Calculated properties

When the band of the bend of OH bonded to Hf and Si (mixed with the Si-O stretch of OH bonded to Si; bend of OH bonded to Si; the higher in wavenumber of 2 such; 2 modes per cell) at the reacting site before the step Hf-O-H* + SiH(NMe2)3 → Hf-O-SiH(NMe2)2* + HNMe2 (earlier: HfCl4 binds at O-H and loses Cl as HCl, then H2O replaces the grafted group's Cl with OH, releasing HCl (three times)) on low-cristobalite SiO2(101) (single-silanol coverage: 4.9 nm⁻²) (supercell cross-section 1.6 nm²) is calculated with r²SCAN+rVV10, the contribution of the assigned motion to the band is 36 %.

When the complex formed by a Zr-for-Hf substitution and a N-for-O substitution (Zr(Hf)–N(O)) in monoclinic hafnium dioxide (charge +2, spin 1/2, on the O site with 3 Hf at a mean 2.08 Å, about C1 symmetry, nucleus: Hf with 7 O at 2.06 to 2.28 Å, 3.09 Å from the atom with the most spin) is calculated with DD-PBE0 on HSE06 geometries (remark: the isotropic part lacks core polarization), the ¹⁷⁷Hf isotropic hyperfine parameter a_iso is 17.4 MHz and the axial part (A∥ − A_iso)/2 of the ¹⁷⁷Hf hyperfine tensor is 1.63 MHz.